Computed values

Calculations on the Nb2Co3Cu(110) surface (Ama2) (8.5 Å slab) with GGA-PBEsol yield a DOS within ~0.2 eV of E_F of 1.285 states/eV per atom, a DOS spin polarization near E_F of -6.80 % and a largest atomic spin magnetic moment of 0.950 μ_B.
Calculations on Cs2KLi3Se3O12 (Imm2) with PBEsol+D3(BJ) (remark: doubtful: it includes the strain energy of another functional's geometry) yield a formation energy of -1.5 eV/atom.
Calculations on Mg8Pd2Sn3 (Cmmm) with PET-OMat-S (machine-learned potential) yield a formation energy of -0.3 eV/atom.
With DFT-LDA, we obtain for the MgLaNi2Ga2(11-20) surface (P-3m1) (8.4 Å slab) (remark: doubtful: it includes the strain energy of another functional's geometry) a surface energy γ of 1.4 J/m^2.
With r²SCAN, we obtain for Al replacing As (Al_As) in a sheet of SnAsTe3 (substituted fraction x = 1/7) a unit cell dimension a of 4.130 angstrom, a distance between the outermost atomic planes of 7.200 angstrom, an average of the 6 shortest interatomic distances from the doping site of 2.832 angstrom and a relative variation of the area per atom of -0.079 %.
With DFT-LDA, we obtain for a (10-11) slab of AgCu2Sn4 (film thickness ~7 Å, plane indexed on the ordered lattice, Bi replacing the outermost Sn atoms) a DOS within ~0.2 eV of E_F of 0.350 states/eV per atom.
With GGA-PBEsol, we obtain for the (110) surface of Sc3CoZn2 (P4/mmm) (9.0 Å film) a surface energy γ of 1.5 J/m^2.
With HSE, we obtain for the InAl8(001) surface (I4/mmm) (4.0 Å slab) a calculated E_gap of 0.0 eV.
With OFR2, we obtain for Zr replacing Pt (Zr_Pt) in L12 TiPt3 (dopant: Zr, 3.7%) a DOS within ~0.4 eV of E_F of 0.622 states/eV per atom.
With GGA-PBEsol, we obtain for a neutral Cu vacancy (V_Cu) in CuZn2GaSe4 (R3m) (periodic cell with 32 atoms) a DOS within ~0.4 eV of E_F of 0.199 states/eV per atom.
Calculations on MgHg3ZnTe5 (R3m) with HSE yield a formation energy of -0.5 eV/atom.
Calculations on La3Al3Ga2SnO14 (P321) with MACE-MPA-0 (machine-learned potential) yield an atomic volume of 13 Å3/atom.
With r²SCAN, we obtain for the (0001) surface of Ti2W3 (R-3m) (13.7 Å film) a mean nearest-neighbor separation of 2.650 angstrom, a geometric slab thickness excluding atomic radii of 12.50 angstrom and a shortest interatomic distance of 2.570 angstrom.
Calculations on K2CuBrCl6 (I4/mmm) with r²SCAN yield a conduction-band effective mass of 0.29 m_e.
Calculations on the (010) surface of InAl4P2As3 (Cm) (8.0 Å film) with SCAN+rVV10 yield a valence band maximum below the vacuum level of 5.7 eV.
With r²SCAN, we obtain for BaAgO2 (P4/mmm) a DOS within ~0.4 eV of E_F of 0.172 states/eV per atom.
Calculations on Pb replacing Mg (Pb_Mg) (site 4 of 4) in Ca3Mg7Ag4 (C2/m) (substituted fraction x = 1/21) with DFT-LDA yield a DOS within ~0.4 eV of E_F of 0.518 states/eV per atom.
With r2SCAN+SOC, we obtain for the HfZr2Ga2(100) surface (P4/mbm) (3.6 Å slab) a DOS within ~0.2 eV of E_F of 1.662 states/eV per atom.
With r²SCAN, we obtain for Si replacing Sb (Si_Sb) in Sr4Bi2Sb (I-42d) (substituted fraction x = 1/4) an energy of substitution of 2.6 eV.
With HSE, we obtain for Ba4N2HBr (R-3m) a calculated max. energy gap near E_F of 2.000 eV and a calculated energy of the lowest unoccupied state relative to the highest occupied state of 2.000 eV.
With r²SCAN, we obtain for Pd replacing Al (Pd_Al) in Pt3Al (Pm-3m) (substituted fraction x = 1/8) a unit cell dimension a of 3.896 angstrom, an average of the 12 shortest interatomic distances from the doping site of 2.789 angstrom and a ΔV/V (per-atom volumes) of 0.498 %.
Calculations on the CrCu8(001) surface (I4/mmm) (7.3 Å slab) with HSE yield a calculated E_gap of 0.0 eV.
With GGA-PBEsol, we obtain for the MnCu2Zn6(010) surface (C2/m) (7.6 Å slab) (remark: not the ground state) a mean nearest-neighbor separation of 2.562 angstrom, a geometric slab thickness excluding atomic radii of 5.712 angstrom and a shortest interatomic distance of 2.520 angstrom.
With GGA-PBEsol, we obtain for the zirconium(IV) nitride(11-20) surface (R-3m) (5.1 Å slab) an electron affinity of 2.6 eV.